Within r2SCAN, TiCuIn in Cmcm, #63 is found to have a metric chroma (C*) of 1, a color coordinate L* of 75, a red–green coordinate a* of 0.00, a CIE b* of 0.0, a plasma energy (minimum over polarisation directions) of 1.94 eV and a plasma frequency anisotropy ωp,mid/ωp,max along the principal axes of 0.72.
Sc3FeC4 in Immm, #71 was studied in r2SCAN, where its metric chroma (C*) equals 5, its color coordinate L* equals 72, its red–green coordinate a* equals 1, its CIE b* equals 5, its plasma energy (minimum over polarisation directions) equals 1.57 eV and its plasma frequency anisotropy ωp,mid/ωp,max along the principal axes equals 0.68.
Ti4CoBi2 in I4/mcm, #140 was studied in r2SCAN, where its metric chroma (C*) equals 4, its color coordinate L* equals 75.9, its red–green coordinate a* equals 3, its CIE b* equals -1, its plasma energy (minimum over polarisation directions) equals 0.52 eV and its plasma frequency anisotropy ωp,mid/ωp,max along the principal axes equals 0.30.
Within r2SCAN, Bi2Ru2O7 in Fd-3m is found to have a metric chroma (C*) of 8, a color coordinate L* of 53, a red–green coordinate a* of -4, a CIE b* of -7, a plasma energy (minimum over polarisation directions) of 1.35 eV and a plasma frequency anisotropy ωp,mid/ωp,max along the principal axes of 1.